Computed values

Formula; Symmetry; Method; Calculated smallest direct gap [eV]
ordered Mg0.4Zn0.6S0.6Te0.4; R3m; B3LYP; 1.857